First-principles data

| Compound | Case | Method | Remark | Result |
|---|---|---|---|---|
| free-standing ZrO₂ slab (parent phase: antipolar orthorhombic Pbca, orientation: (010), cation layers: 6) | indexed on a 10.1 × 5.3 × 5.1 Å cell, at -3% biaxial strain, bare | r2SCAN+rVV10 | not checked against measurements | mean cation q_Bader (cation layer 1 from the surface, two-face average) 2.59 e; mean cation q_Bader (cation layer 2 from the surface, two-face average) 2.66 e; mean cation q_Bader (cation layer 3 from the surface, two-face average) 2.66 e |
| vacuum-separated Hf₀.₅Zr₀.₅O₂ (110) slab containing 6 cation planes and constructed from the tetragonal structure (space group P42/nmc) | indexed on a 3.6 × 3.6 × 5.2 Å cell, Hf and Zr in alternate planes, with 2 × (O added as a peroxide) on each face per 26 Å² cell | r2SCAN+rVV10 | not checked against measurements; it may have no barrier to the lower form; only metastable | mean cation q_Bader (cation layer 1 from the surface, two-face average) 2.59 e; mean cation q_Bader (cation layer 2 from the surface, two-face average) 2.67 e; mean cation q_Bader (cation layer 3 from the surface, two-face average) 2.68 e |
| slab model of the orthorhombic Pca21 HfO₂ (010) surface (free-standing, 12 cation layers) | polar axis c, bare | r2SCAN+rVV10 | not checked against measurements | mean cation q_Bader (cation layer 1 from the surface, two-face average) 2.57 e; mean cation q_Bader (cation layer 2 from the surface, two-face average) 2.65 e; mean cation q_Bader (cation layer 3 from the surface, two-face average) 2.66 e; mean cation q_Bader (cation layer 4 from the surface, two-face average) 2.66 e; mean cation q_Bader (cation layer 5 from the surface, two-face average) 2.66 e; mean cation q_Bader (cation layer 6 from the surface, two-face average) 2.66 e |
| a free-standing (110) film of 3 cation layers cut from rutile (P42/mnm) SnO2 | bare | r2SCAN+rVV10 | not checked against measurements | mean cation q_Bader (cation layer 1 from the surface, two-face average) 2.52 e; mean cation q_Bader (cation layer 2 from the surface, two-face average) 2.60 e |
| free-standing (001) nanosheet of β-Ga₂O₃ (C2/m) containing 6 layers of cations | indexed on a 12.2 × 3.0 × 5.8 Å cell, 2×1 cell, with 2 × (O replaced by NH) on each face per 37 Å² cell | r2SCAN+rVV10 | not checked against measurements | mean cation q_Bader (cation layer 1 from the surface, two-face average) 1.81 e; mean cation q_Bader (cation layer 2 from the surface, two-face average) 1.94 e; mean cation q_Bader (cation layer 3 from the surface, two-face average) 1.95 e |
| a free-standing (11-20) film of 7 cation layers cut from wurtzite (P63mc) AlN | bare | r2SCAN+rVV10 | not checked against measurements | mean cation q_Bader (cation layer 1 from the surface, two-face average) 2.35 e; mean cation q_Bader (cation layer 2 from the surface, two-face average) 2.42 e; mean cation q_Bader (cation layer 3 from the surface, two-face average) 2.41 e; mean cation q_Bader (cation layer 4 from the surface, two-face average) 2.42 e |
| a free-standing (100) film of 4 cation layers cut from rock salt (Fm-3m) ZnO | bare | r2SCAN+rVV10 | not checked against measurements | mean cation q_Bader (cation layer 1 from the surface, two-face average) 1.30 e; mean cation q_Bader (cation layer 2 from the surface, two-face average) 1.31 e |
| a free-standing (101) film of 6 cation layers cut from rutile (P42/mnm) GeO2 | 2×1 cell, with 2 H2O taken up on each face per 46 Å² cell | r2SCAN+rVV10 | not checked against measurements | mean cation q_Bader (cation layer 1 from the surface, two-face average) 2.53 e; mean cation q_Bader (cation layer 2 from the surface, two-face average) 2.59 e; mean cation q_Bader (cation layer 3 from the surface, two-face average) 2.59 e |
| free-standing θ-Al₂O₃(001) slab (C2/m) with 6 cation layers | indexed on a 11.8 × 2.9 × 5.6 Å cell, 2×1 cell, with 1 NH3 taken up on each face per 34 Å² cell | r2SCAN+rVV10 | not checked against measurements | mean cation q_Bader (cation layer 1 from the surface, two-face average) 2.49 e; mean cation q_Bader (cation layer 2 from the surface, two-face average) 2.50 e; mean cation q_Bader (cation layer 3 from the surface, two-face average) 2.50 e |